* wet-etch reaction in which liquid water breaks the Ge-Ge bond of germanium modeled as a Ge(GeH3)(OH)2-GeH3 cluster, in neat water with 3 additional explicit waters, associative route: ωB97M-V/SMD//B3LYP-D4 (remark: this method missed its lab check) ΔG of the reactant complex vs. separated reactants (25 °C) 8.9 kJ mol⁻¹, free energy of intermediate 1 (adduct) at 25 °C with respect to the separated reactants 106.9 kJ mol⁻¹, Gibbs free energy of TS2 (Ge–Ge bond cleavage) relative to the separated reactants at 25 °C 135.7 kJ mol⁻¹, Gibbs free energy of the second intermediate (bond cleaved, new group on the central atom) relative to the separated reactants at 25 °C 129.9 kJ mol⁻¹, free energy of the product complex with respect to the isolated reactants at 25 °C 3.4 kJ mol⁻¹
* amorphous In-Zn mixed oxide with a molar In-to-Zn ratio of 1:2, In atom (bonded to 6 O at 2.13 to 2.40 Å), quenched structure 1, no defects: r²SCAN with semicore states (remark: such values missed their lab check, which had only other elements; a learned potential made the glass; the sign means little, as η is near 1) ¹¹⁵In C_Q -163 MHz
* gas-phase reaction AsMe2(hmds) → AsMe2 + hmds, hmds: bis(trimethylsilyl)amido: a collision-limit estimate on r²SCAN-D4//PBE0-D3(BJ) (remark: not checked against measurements) upper-bound log10 k(p→∞) at 200 °C, with k in s⁻¹ -8.1, upper-bound log10 k(p→∞) at 300 °C, with k in s⁻¹ -3.0, upper-bound log10 k(p→∞) at 400 °C, with k in s⁻¹ 0.5
* TiCl4 on the Si-terminated (111) surface of C54-phase TiSi2: detailed balance with unit sticking on optB88-vdW//rev-vdW-DF2 (remark: the same calculation in rev-vdW-DF2 missed its lab check on binding energies) log10 of the rate constant for desorption in s⁻¹ at 200 °C 8.6, log10 of the rate constant for desorption in s⁻¹ at 300 °C 9.9, log10 of the rate constant for desorption in s⁻¹ at 400 °C 10.8